First-principles data

| Crystal | Method | Remark | Binding energy of the free neutral atom to the sheet (positive if bound) [eV] |
|---|---|---|---|
| intralayer interstitial Ni in free-standing monolayer SnS2 (1T phase) | HSE | the same atoms are lower as another defect; not checked against measurements | 2.19 |
| an adatom of K on free-standing monolayer 2H-WSe2 | r2SCAN+rVV10 | depends on the cell's size; not checked against measurements | 1.34 |
| an adatom of I on free-standing monolayer 2H-MoS2 | HSE | not checked against measurements | 0.25 |